ωB97X-D3(BJ) run on gaseous CrBr, name: chromium monobromide finished: r(Cr-Br) = 2.360 Å